Calculations on GaAl₂B₂N₅ [No. 160] with PET-MAD-S 1.6 (machine-learned potential) yield an isotropic shear modulus μ (Hill approximation) of 127.5 GPa, a VRH-averaged elastic modulus E of 325.7 GPa, a stiffness matrix element C11 of 390.5 GPa, a stiffness matrix element C12 of 203.1 GPa, a stiffness matrix element C13 of 90.10 GPa and a stiffness matrix element C33 of 657.6 GPa. Calculations on CaHfN2 [I41/amd] with SCAN+rVV10 yield a V/N of 13 Å^3/atom. With DFT-r2SCAN, we obtain for ThCdNAs [No. 166] (-1.5% [112̄0] uniaxial strain) an energy difference ΔE with respect to the unstrained lattice of 1.859 meV atom⁻¹ and a tension-positive uniaxial stress of -1.904 GPa. With DFT (LDA), we obtain for Ag₃ScCl₆ [No. 148] an enthalpy of formation of -1.3 eV atom⁻¹. Calculations on AlB₂ [No. 191] with SCAN yield a DOS within ~0.2 eV of EF of 0.123 states/eV per atom. Calculations on FrKBr2 [R-3m] with r2SCAN+D3(BJ) yield a computed energy band gap of 4.6 eV. With DFT-PBEsol, we obtain for Hf₃TiRh₂ [No. 99] (biaxial ε∥ = -0.75%, (001) plane) (remark: without LO-TO splitting) a maximum zone-center phonon frequency (no LO-TO splitting) of 268 cm⁻¹. Calculations on Sc₂Ti₃Ir [No. 166] with LDA (VWN) yield a computed energy band gap of 0.0 eV.